1. Na2HgSiS3Se (No. 8): LDA (remark: doubtful) hole mass (harmonic mean over directions) 1.066 m_e
2. BeZnSnGeP4 (Aem2): vdW-DF2 hole mass (harmonic mean over directions) 0.223 m_e
3. ordered Ga0.25Al0.75N (No. 215): GLLB-SC hole mass (harmonic mean over directions) 0.679 m_e
4. Li2KAsI6 (No. 148): PBEsol (remark: doubtful) hole mass (harmonic mean over directions) 0.986 m_e
5. HgMg3Se2Te2 (No. 160): PBEsol hole mass (harmonic mean over directions) 0.196 m_e
6. C6Cl2N2S4 (No. 14), P = 2 GPa: r2SCAN+D3(BJ) hole mass (harmonic mean over directions) 2.123 m_e
7. BeAu2SiTeSe3 (No. 1): BEEF-vdW hole mass (harmonic mean over directions) 0.268 m_e
8. C4H10Se (No. 1), (010) in-plane biaxial strain of +1.5%, no out-of-plane cell relaxation: rVV10 hole mass (harmonic mean over directions) 5.738 m_e
9. zinc-blende MgSe (No. 216): WC hole mass (harmonic mean over directions) 0.492 m_e
10. InGa7Se7S (No. 156), P = 4.5 GPa: r2SCAN+D3(BJ) hole mass (harmonic mean over directions) 0.280 m_e
11. Cu2GaAsSe4 (I-4): PBEsol hole mass (harmonic mean over directions) 0.651 m_e, median energy of the optical transitions 2.162 eV
12. alpha-cristobalite SiO2 (P41212), +1.5% shear strain between [001] and [110]: PBEsol+D3 hole mass (harmonic mean over directions) 1.624 m_e
13. C2H4O2SSe (Pc), at 4.5 GPa: r2SCAN+D3(BJ) hole mass (harmonic mean over directions) 1.202 m_e
14. Bi2CN2O2 (No. 164): r²SCAN hole mass (harmonic mean over directions) 0.994 m_e, median energy of the optical transitions 5.786 eV
15. Ge2PbS3 (No. 164): LAK hole mass (harmonic mean over directions) 0.113 m_e
16. Sr3Bi2Se6 (No. 166), under uniaxial strain of -1.2% in the [1-100] direction: r2SCAN+D3(BJ) hole mass (harmonic mean over directions) 0.673 m_e, energy relative to the unstrained cell 0.863 meV/atom, uniaxial stress, positive in tension -0.739 GPa